Mg in place of one Si atom in the top plane of the Si-terminated TaSi2(10-12) surface; rev-vdW-DF2 (remark: this method missed its lab check on pure metals); substitutional formation energy E_form (Mg supplied by solid magnesium, Si removed to solid silicon): 0.91 eV; energy of segregation from the corresponding site 4.2 Å deep to this site (negative if favorable): -0.60 eV
In in place of one Si atom in the top plane of the Si-terminated tetragonal MoSi2(112) surface; r2SCAN+rVV10 on rescaled rev-vdW-DF2 geometries (remark: the same calculation in rev-vdW-DF2 missed its lab check on pure metals); substitution energy E_sub with InH3 gas minus 3/2 H2 as the In reservoir and solid Si as the Si reservoir: -2.16 eV; energy of segregation from the corresponding site 4.4 Å deep to this site (negative if favorable): -2.30 eV